a-SiO2 with a surface OH coverage of 4.1 per nm², reaction C3H9OSi* + H* → C3H10OSi at a full inhibitor layer of (diethylamino)trimethylsilane (bound by SiMe3(NEt2) + H* → SiC3H9* + C4H11N; 2.8 per nm²), surface cell area 1.45 nm² by transition-state theory on rev-vdW-DF2//r2SCAN+rVV10 (remark: r2SCAN+rVV10 missed its lab check on layers' densities and losses; a lower path may exist; an unconfirmed saddle; one patch of a glass that a learned potential made; the loss may only thin the layer; the slab has a lower form; with estimated vibrations) -> log10 of the net rate per site in s⁻¹, ignoring competing reactions (150 °C) -3.8, log10 of the net rate per site in s⁻¹, ignoring competing reactions (250 °C) -0.4, log10 of the net rate per site in s⁻¹, ignoring competing reactions (350 °C) 1.8, log10 of the net rate per site in s⁻¹, ignoring competing reactions (450 °C) 3.4